According to r2SCAN, Ag substituting for Mg in NaMgSb in P4/nmm (1 in 16) has a substitution energy of 1.4 eV.

At the PBEsol+D3 level, an isolated sheet of trigonal InSiTe$_3$ in P$\bar{3}$1m (1L nanosheet) shows a hole mass (harmonic mean over directions) of 0.290 m_e.

At the PBEsol+DMFT level, the (10$\bar{1}$1) face of rhombohedral Nb$_4$VSn$_2$ intermetallic in R$\bar{3}$m (slab thickness = 8.0 Å) shows a calculated band gap of 0.0 eV.

At the MACE-MPA-0 (machine-learned potential) level, HfNb2VC4 in I4/mmm shows a bulk modulus of 288 GPa.

According to r2SCAN+rVV10, monoclinic Y$_4$Fe$_4$InGa intermetallic in C2/m has a density of states within about 0.4 eV of the Fermi level of 0.809 states/eV per atom and an energy of mixing from Y2Fe2In and Y2Fe2Ga in the Cmmm structure of 8.829 meV/atom.

At the mBEEF level, the (1 0 0) face of tetragonal TaRh$_2$Ni intermetallic in I4/mmm (slab thickness = 3.9 Å) shows a density of states within about 0.2 eV of the Fermi level of 0.805 states/eV per atom.

According to PBEsol, a (1 0 0)-oriented surface of SrGaAlSe4 in P4/nbm (15.3 Å thick) has an electron affinity of 4.1 eV.

According to r2SCAN+rVV10, a neutral vacancy on the Al sublattice (V$_\text{Al}$) (site 3 of 3) in tetragonal TiRh$_4$Al$_3$ intermetallic in P4/mmm (supercell size: 32 atoms) has a density of states within about 0.4 eV of the Fermi level of 0.339 states/eV per atom.

At the r2SCAN level, an In-on-Al substitution (In$_\text{Al}$) (site 1 of 2) in orthorhombic IrAl$_3$ intermetallic in Pnma (site fraction 1/24) (remark: doubtful) shows a substitution energy of 1.6 eV.

According to HSE06+D3(BJ), an isolated sheet of trigonal tantalum iron telluride TaFeTe$_2$ in P3m1 (3-layer slab) (remark: doubtful: the cells may be in different spin or electronic states, so their differences needn't come from the stated change) has a calculated band gap of 0.0 eV.

According to rVV10, monoclinic As$_2$Sb$_2$TeSe$_2$ in Pm has an energy of mixing from As2Sb2Te3 and As2Sb2Se3 in the R-3m structure of 14.44 meV/atom.

According to SG4, a neutral Au-on-Sb antisite in BaAuSb in P63/mmc (24-atom cell, from the pure elements) has a formation energy of 1.2 eV.